Computed values

According to PET-OMat-S (machine-learned potential), W3SnS4Te4 [P3m1] (remark: doubtful: it includes the strain energy of another functional's geometry) has an E_form of -0.27 eV per atom.
According to PBE, O6 Sr2 Ti1 Zr1 [Fm-3m, cubic] (remark: doubtful: it includes the strain energy of another functional's geometry) has an E_form of -3.17 eV per atom.
At the PW91 level, Ta3SbO10 [P4mm] (remark: doubtful: it includes the strain energy of another functional's geometry) shows an E_form of -2.34 eV per atom.
At the PBEsol level, Eu2 Se1 Te1 [P4/mmm, tetragonal] shows an E_form of -1.85 eV per atom.
At the RPBE level, Mn3Fe4Ni [C2/m] (remark: doubtful: it includes the strain energy of another functional's geometry) shows an E_form of 0.13 eV per atom.
At the PBEsol level, Bi1 I6 K2 Li1 [Fm-3m, cubic] shows an E_form of -1.15 eV per atom.
At the PBEsol level, Bi1 Na1 O2 [C2/m, monoclinic] (remark: doubtful: it includes the strain energy of another functional's geometry) shows an E_form of -1.31 eV per atom.
At the MACE-MPA-0 (machine-learned potential) level, HfMoSe3Te [P3m1] (remark: doubtful: it includes the strain energy of another functional's geometry) shows an E_form of -0.73 eV per atom.
At the PBE+U level, Ag6 Co1 O4 [P63mc, hexagonal] shows an E_form of -0.34 eV per atom.
According to PBEsol, Co1 Cu2 [I4/mmm, tetragonal] has an E_form of 0.13 eV per atom.
At the PBEsol level, cubic palladium diselenide (remark: doubtful: it includes the strain energy of another functional's geometry) shows an E_form of -0.29 eV per atom.
According to PBE, Ba2 Mn1 Mo1 O6 [I4/mmm, tetragonal] (remark: not the ground state) has an E_form of -2.39 eV per atom.